Computed values

Formula, Symmetry, System, Method, Result
titanium disilicide, #70, "randomly distributed Ru_Ti substitutional defects, 2.9 per 100 lattice sites, or 9% of the Ti sites", PBEsol, crystallographic density Dx 4.40 g/cm3; volume dilatation referred to a perfect lattice of as many sites (uncertain by no less than 0.5 percentage points) -0.9 %
monoclinic-phase Hf₀.₅Zr₀.₅O₂ (P21/c) with 1.56% of anion sites occupied by Se, -, "stress-free, one quasi-random Hf16Zr16O63Se cell", r2SCAN+rVV10, volumetric mass density 8.051 g/cm3; effective polar phonon frequency ω_eff 338 cm⁻¹